DFT results

| Formula | Symmetry | Case | Method | Remark | Result |
|---|---|---|---|---|---|
| gaseous AlCl(OH)2 | - | name: chlorodihydroxoaluminium | CCSD(T)//ωB97X-D3(BJ) | not checked against measurements | vertical ionization energy 12.10 eV; adiabatic ionization potential 11.30 eV; adiabatic electron affinity (AEA) 0.44 eV; first VDE of the corresponding monoanion 1.79 eV |
| Ti2AlC | P63/mmc | Cu migration by the vacancy mechanism, on Al's site, paired with a vacancy of Al | optB86b-vdW on r²SCAN geometries | not checked against measurements; activation energies built on it missed their lab check | migration barrier within the (001) plane 0.85 eV; highest transition-state energy among the impurity hops, referenced to the ground-state impurity–vacancy complex 0.33 eV |
| polar Pca2₁ Hf0.5Zr0.5O2 containing Tb on 12.5% of cation sites together with compensating O-site vacancies on 3.12% of O sites | - | fully relaxed, single Hf14Zr14Tb4O62 SQS | r²SCAN | - | direction-averaged clamped-strain static permittivity 24.8; static k value along the long a-axis at fixed strain 21.0; static dielectric tensor component ε_22 at constant strain 25.0; polar-axis (c) static dielectric constant, strain-clamped 28.4 |
| β-Ga2O3 | C2/m | cobalt substitutional on gallium (Co_Ga), charge -1, spin 3/2, on the Ga site with 6 O at a mean 2.00 Å, about Cs symmetry, nucleus: Ga with 4 O at 1.84 Å, 3.26 Å from the atom with the most spin | r²SCAN on HSE06 geometries | the isotropic part lacks core polarization; in a test radical the isotropic part was over 25% off the all-electron value | isotropic hf interaction constant a of ⁶⁹Ga 3.62 MHz; anisotropic part (A∥ − a_iso)/2 of the ⁶⁹Ga hyperfine interaction 0.45 MHz |
| 2×1-reconstructed Si(100) with both atoms of each dimer terminated by one H apiece | - | reaction Si-H* + HfCp(OMe)3 → Si-OMe* + HfH(C5H5)(OMe)2 (HfCp(OMe)3 = (cyclopentadienyl)trimethoxohafnium), 10 Pa gas pressure, 1.18 nm² cell | transition-state theory on HSE06-D3(BJ)//r²SCAN+rVV10 | not checked against measurements | E_a,des of the gaseous product at 250 °C (Arrhenius) 0.77 eV; log10(k_des/s⁻¹) of the gaseous product at 250 °C 11.8 |
| O vacancy with 2 added H atoms near the amorphous HfO2/amorphous In2O3 interface | - | 2.4 Å into the a-In2O3 from interface 1 | r²SCAN | one site in one model; a lower structure may be missing; the passivant doesn't stay bonded at the defect; a nearby site is lower; a lower state of another sort isn't counted; not checked against measurements | ΔE_pass relative to H2 molecules, E_F at mid-gap of a-In2O3 (negative = exothermic) -2.27 eV |
| amorphous mixed oxide of indium, gallium and zinc in the atomic proportions 2:1:2 | - | O atom (neighbours Ga at 1.90 Å (which has 4 O), Zn at 1.99 Å (4 O), In at 2.23 Å (6 O), In at 2.27 Å (5 O)), no defects, quench no. 4, restructured to lower energy, spectral broadening 1 eV, energy calibration based on the experimental peak position of ZnO | LAK with a full core hole on r²SCAN geometries | such values missed their lab check; a learned potential made the glass | E_onset (O K-edge, σ = 0.25 Mb) 532.30 eV; absorption-weighted mean photon energy ⟨E⟩ at the O K edge from 528 to 548 eV 538.35 eV; energy of the 1st of 2 peaks in the oxygen K-edge X-ray absorption spectrum 534.7 eV; O K-edge photoabsorption peak location (no. 2 of 2) 537.8 eV |
| reaction Hacac* → acac* + H* on Al/Co-terminated CoAl(110) | - | Hacac: acetylacetone (enol), acac: acetylacetonate | harmonic transition-state theory on r²SCAN+rVV10//rev-vdW-DF2 | the same calculation in rev-vdW-DF2 missed its lab check on barriers; the slab's lower magnetic state isn't used | log10(k_1/s⁻¹), forward step, T = 200 °C 11.8; log10(k_1/s⁻¹), forward step, T = 300 °C 12.0; log10(k_1/s⁻¹), forward step, T = 400 °C 12.2; log10 of the reverse rate coefficient in s⁻¹ per surface site at 300 °C, for unit coverages of the reacting species 0.6; log10 of the reaction probability per gas-surface collision at 300 °C 0.0 |